Computed values

Within r2SCAN+rVV10, the band of the rock of CH3 bonded to Si (mixed with the Si-O stretch of OH bonded to Si; the highest in wavenumber of 3 such; 4 modes per cell) at the reacting site after the step O-H* + SiMe3(NMe2) → O-SiMe3* + HNMe2 on OH-functionalized 4H-SiC(0001) with one group per top-layer Si atom (1.0 nm² surface cell) (remark: not checked against measurements; an idealized termination; the product may have lower forms) is found to have an out-of-plane IR intensity per cell of 70 km/mol.
The twin lamella with a thickness of 3d (d = interplanar spacing) on (111) in silver (space group Fm-3m) (for the two interfaces together) was studied in r²SCAN (remark: rough), where its excess volume per unit fault area, ΔV/A equals 0.02 Å.
Within ωB97M-V//ωB97X-D3(BJ), the gas-phase dissociation ZrF4(SMe2)⁺ (in loosely held pieces) → ZrF4⁺ + Me2S (remark: not checked against measurements) is found to have a ΔE of dissociation at 0 K of 5.53 eV.
Within ωB97M-V//ωB97X-D3(BJ), the gas-phase dissociation RuF2(CO)2⁺ → RuF(CO)2 + F⁺ (remark: not checked against measurements) is found to have a ΔE of dissociation at 0 K of 11.84 eV.
Nb on the Zn site in indium gallium zinc oxide (space group R3m) (ordered cell, q = +3, no phonon-electron scattering, n_def = 1e20 cm⁻³, isotropic average) was studied in r2SCAN + T-matrix and Boltzmann transport (remark: this method missed its lab check on dopants that give free carriers; the defect's scattering is probably a little low; the real, disordered material conducts heat much less well; probably a little high, from the phonon mesh), where its relative reduction in κph (300 K) equals 29 % and its extra thermal resistivity at T = 300 K equals 16 m K/kW.
B on Si's site next to O on N's site in β-Si3N4 (space group P63/m) (charge -1, spin 1/2, on the N site with 3 Si at a mean 1.74 Å, about C1 symmetry, nucleus: Si with 4 N at 1.71 to 1.80 Å and 1 B at 2.27 Å, 2.27 Å from the atom with the most spin) was studied in PBEsol on HSE06 geometries (remark: this charge is never the stable one), where its local spin population from Voronoi analysis equals 0.106 electrons.
Within r2SCAN+rVV10, the band of the N-H stretch of NH bonded to two Si (2 modes per cell) on amorphous Si2N2O surface carrying 1.7 × 10¹⁴ NH2, 3.4 × 10¹⁴ OH and 3.4 × 10¹⁴ NH per cm² (1.2 nm² surface cell) (remark: such values missed their lab check in r2SCAN+rVV10; one small patch, and a learned potential made the glass) is found to have an intensity-weighted average harmonic wavenumber of 3515 1/cm, a ν_anh (Morse estimate) of 3358 1/cm and a harmonic wavenumber with deuterium substituted for hydrogen of 2568 1/cm.
Within PBEsol, rutile TiO2 with 1 Ti replaced by Hf in a supercell of 8 formula units (coherent (101) epilayer on SnO2 substrate, SG P1, ideal rutile crystal axes) (remark: not checked against measurements; for one orientation of the dopants; the cell is polar, so this may be a frozen ferroelectric's response; undoped rutile TiO2 comes out much too soft; includes local shifts around the defects) is found to have a P_ion (formal charges) of 7.7 μC/cm².
the gas-phase dissociative ionization e⁻ + BCl(NEt2) → B(NEt2) + Cl⁺ + 2 e⁻ was studied in PBE0-D3(BJ)//ωB97X-D3(BJ) (remark: not checked against measurements), where its minimum energy thermochemically required for the reaction at 0 K equals 17.00 eV.
A Zn atom (neighbours O at 1.89, 1.96 and 1.97 Å; nearest metal Zn at 2.58 Å; 1.96 Å from the defect) at an O vacancy holding one H (charge 0; as H on metal; the missing O was bonded to 4 Zn; nearest metals Zn at 2.0 Å, Zn at 2.0 Å, Zn at 2.0 Å, Zn at 2.2 Å and Zn at 3.2 Å) in amorphous indium gallium zinc oxide with an atomic ratio of In:Ga:Zn = 1:3:6 was studied in LAK on r2SCAN geometries (remark: a learned potential made the glass; it may ionize in a larger cell; this form is never the stable one in HSE06), where its s contribution to the local spin moment in the PAW sphere equals 0.062 electrons, its α minus β p-electron population in the atom's PAW sphere equals 0.058 electrons and its atomic d spin population ρd within the PAW radius equals 0.008 electrons.
Within HSE06 at r2SCAN's lattice, a C–Bi defect pair (C_Si–Bi_Si) in silicon (charge +1, C3v symmetry, local vibrational mode: the only one, 2-fold degenerate) is found to have a harmonic mode frequency ω (64-site supercell, Brillouin zone sampled at one point) of 657 1/cm.
a slab model of the orthorhombic Pca21 Hf0.5Zr0.5O2 (100) surface (free-standing, 6 cation layers) (1 NH3 adsorbed for every 26 Å² of each face, alternately stacked Hf and Zr planes, polar direction parallel to c) was studied in r2SCAN+rVV10 (remark: not checked against measurements), where its mean metal–OH distance for OH bonded to 2 metal atoms at the negative polar face equals 2.16 Å and its average QTAIM charge of OH with 2 cation neighbors at the surface with negative polarization charge equals -0.70 e.
the AbA CaC AcA CbC BcB polytype of 5-layer MoS2 (sites labeled bottom to top, uppercase for anions and lowercase for cations) was studied in r2SCAN+rVV10 (remark: not checked against measurements), where its average electrostatic potential at the atoms of layer 2 relative to those of layer 1 (layers numbered from the bottom) equals 61.8 mV, its sheet density of electrons donated by layer 1 to layer 2 above equals -1.79 ×10¹² cm⁻², its average electrostatic potential at the atoms of layer 3 relative to those of layer 2 (layers numbered from the bottom) equals 0.3 mV, its sheet density of electrons donated by layer 2 to layer 3 above equals 0.00 ×10¹² cm⁻², its average electrostatic potential at the atoms of layer 4 relative to those of layer 3 (layers numbered from the bottom) equals -55.9 mV and its sheet density of electrons donated by layer 3 to layer 4 above equals 1.77 ×10¹² cm⁻².
Within LAK on r2SCAN geometries, a Zn atom (neighbours O at 1.92, 2.00, 2.01 and 2.05 Å; nearest metal Ga at 2.99 Å; 2.05 Å from the defect) at an O vacancy holding one H (charge 0; as H on metal; the missing O was bonded to 1 Ga and 3 Zn; nearest metals Zn at 1.7 Å, Ga at 1.8 Å, Zn at 2.0 Å, In at 3.2 Å and Ga at 3.5 Å) in amorphous indium gallium zinc oxide with an atomic ratio of In:Ga:Zn = 3:2:1 (remark: a learned potential made the glass; this form is never the stable one in HSE06) is found to have a s contribution to the local spin moment in the PAW sphere of -0.003 electrons, an α minus β p-electron population in the atom's PAW sphere of -0.002 electrons and an atomic d spin population ρd within the PAW radius of 0.006 electrons.
Within ωB97X-D3(BJ), the TS of the silylation CoCl2(g) + SiH4(g) → Co(SiH3)Cl(g) + HCl(g) (quartet path) is found to have an imaginary frequency magnitude of 503 1/cm, a bond length d_Co–H of the additional bond between the two reacting species of 1.91 Å, a Mayer bond order of the additional Co–H bond between the two reactants of 0.16, a total Hirshfeld charge of the reactant 1 fragment of -0.02 e and a net spin population (α − β) on the first reactant moiety of 2.86.
Within rev-vdW-DF2//r2SCAN+rVV10, the reaction MoOCl4 → MoOCl3* + Cl* on hydroxylated m-ZrO2(-111) surface (4.5 bridging OH/nm²) (surface cell area 1.33 nm²) (remark: r2SCAN+rVV10 missed its lab check on barriers) is found to have a TS energy relative to separated reactants of -1.25 eV.
A Mg atom (in H2MgN; bonded to N, and to 2 O of the surface) of the adsorbed product of the step O-Mg(C5H5)* + NH3 → O-Mg(NH2)* + CpH (earlier: MgCp2 binds at O-H and loses Cp as CpH) on α-cristobalite SiO2(101) with 4.9 single silanols per nm² (coverage 0.61 per nm²) was studied in PBEsol ΔSCF on r2SCAN+rVV10 geometries (remark: not checked against measurements; the product may have lower forms), where its core-level Mg 2p3/2 binding-energy shift (relative to Mg bonded to 10 C in gaseous MgCp2) equals -0.27 eV.
An O atom (bonded to 4 In; 3.60 Å from the defect) at an O vacancy (charge 0; the missing O was bonded to 3 In and 1 Ga; nearest metals In at 1.7 Å, In at 2.0 Å, Ga at 2.2 Å, In at 2.7 Å and Ga at 3.3 Å) in indium gallium oxide (amorphous, 2 In per 1 Ga) was studied in r²SCAN (remark: not checked against measurements; a learned potential made the glass; includes a lasting rearrangement of the glass; with the core hole its sign may differ), where its initial-state chemical shift of the O 1s binding energy from its mean in the defect-free film equals 0.36 eV and its O 1s binding energy shift in the initial-state approximation, relative to the same atom without the defect equals 0.31 eV.
the gas-phase reaction AlH2(CH3) → AlH(CH2) + H2 was studied in ωB97M-V//PBE0-D3(BJ) (remark: not checked against measurements), where its enthalpy change for the reaction at 298 K equals 276.8 kJ mol⁻¹.
the gas-phase ligand exchange BF3 + AlCl3 → BClF2 + AlCl2F was studied in collision-limit rate theory on r2SCAN-D4//ωB97X-D3(BJ) (remark: not checked against measurements; no saddle was found, and the real rate may be far lower), where its decadic logarithm of an upper limit on the reaction rate constant in cm³ per molecule per second at 100 °C in the high-pressure limit equals -14.1, its decadic logarithm of an upper limit on the reaction rate constant in cm³ per molecule per second at 200 °C in the high-pressure limit equals -12.8, its decadic logarithm of an upper limit on the reaction rate constant in cm³ per molecule per second at 300 °C in the high-pressure limit equals -12.0 and its decadic logarithm of an upper limit on the reaction rate constant in cm³ per molecule per second at 400 °C in the high-pressure limit equals -11.4.
Within r2SCAN+rVV10, Si-doped antipolar orthorhombic Pbca HfO2 with 3.12% of the cation sites occupied by Si (stress-free, Hf31SiO64 SQS supercell, one configuration) is found to have a mean qB(Si) of 3.27 e, a mean qB(Hf) of 2.73 e and a mean qB(O) of -1.37 e.
the formation of MoCl2* and O* from MoOCl2* on the Mo/N-terminated β-Mo2N(001) slab was studied in rev-vdW-DF2 (remark: this method puts whole depositions too far uphill), where its ΔE_rxn (species adsorbed separately) equals 0.41 eV.
the gas-phase dissociation FeCpCl(CO) → FeCpCl + CO was studied in ωB97M-V//ωB97X-D3(BJ) (remark: not checked against measurements; a ground state's spin is unsure), where its energy required to break the bond at T = 0 K equals 0.22 eV.
gaseous MoSF⁻ (quintet, anion of: fluorosulfidomolybdenum) was studied in ωB97M-V//ωB97X-D3(BJ) (remark: the singlet is spin-contaminated, so the true gap may differ much; a ground state's spin is unsure), where its E(singlet) − E(quintet) equals 0.44 eV.
a free-standing HfO2 slab (parent phase: tetragonal P42/nmc, orientation: (100), cation layers: 12) (indexed with a = 3.6 Å, b = 3.6 Å, c = 5.2 Å, no adsorbates) was studied in PBEsol on r2SCAN+rVV10 geometries (remark: not checked against measurements; it may have no barrier to the lower form; only metastable), where its surface energy (mean of both faces) equals 1.5 J m-2, its energy with respect to the bulk monoclinic (P21/c) phase equals 414.6 meV per cation and its unsigned vacuum potential jump ΔV_vac between opposite faces equals 0.91 eV.
P21/c-phase HfO2 with an uncompensated oxygen-vacancy concentration of 1.56% of oxygen sites (epitaxially constrained to the polar phase's 0% biaxially strained (111) plane, in its own most stable orientation, Hf32O63 cell) was studied in r2SCAN+rVV10 (remark: the monoclinic phase is strongly distorted), where its ECN(Hf) equals 6.2, its average bond length of Hf equals 2.113 Å, its ECN(O) equals 3.2 and its average bond length of O equals 2.117 Å.
the gas-phase reaction of Pt(CH2CHCH2)2 with Si2H6 giving the oxidative-addition product Pt(CH2CHCH2)2(SiH3)2 was studied in transition-state theory with Eckart tunneling on ωB97M-V//ωB97X-D3(BJ) (remark: this method missed its lab check on rates; may be far slower at low pressure), where its log10 of the per-collision reaction probability at 100 °C in the high-pressure limit equals -11.5, its log10 of the per-collision reaction probability at 200 °C in the high-pressure limit equals -10.2, its log10 of the per-collision reaction probability at 300 °C in the high-pressure limit equals -9.4 and its log10 of the per-collision reaction probability at 400 °C in the high-pressure limit equals -8.8.
A H–Cu defect pair (H_i–Cu_Zn) in zinc oxide (charge +1, Cs symmetry, local vibrational mode: the 2nd highest of 4, a bend or wag of H across its bond to O) was studied in PBEsol at r2SCAN's lattice, where its mode frequency (harmonic) equals 701 1/cm.
the gas-phase reaction BH2(OH) → BH(OH) + H was studied in a collision-limit estimate on PBE0-D3(BJ) (remark: not checked against measurements), where its upper-limit estimate of log10(k∞ / s⁻¹) at T = 200 °C equals -29.3, its upper-limit estimate of log10(k∞ / s⁻¹) at T = 300 °C equals -21.3 and its upper-limit estimate of log10(k∞ / s⁻¹) at T = 400 °C equals -15.6.
Cl diffusion along the Σ3 (112)[1-10] symmetric tilt grain boundary in bcc Mo was studied in RPBE (remark: the same calculation in r2SCAN missed its lab check), where its segregation energy from the energetically most favorable site in bulk molybdenum (negative if exothermic) equals -0.55 eV.
Cu on Ge's site in rutile GeO2 (space group P42/mnm) (in its lowest form at each charge) was studied in DD-r2SCAN (remark: the supercell may bias an open shell's anisotropy; not checked against measurements), where its formation energy shift per percent of tensile biaxial (001) strain, q = -2, at EF = EV equals -182 meV/% and its strain derivative of the defect formation energy under uniaxial tension along [100], charge state -2, Fermi level at the VBM equals -48 meV/%.
Within ωB97M-V//ωB97X-D3(BJ), the gas-phase dissociation MoO2(acac)2⁺ → MoO2(acac) + acac⁺ (rearranged) (acac: acetylacetonato) (remark: not checked against measurements) is found to have a ΔE of dissociation at 0 K of 3.23 eV.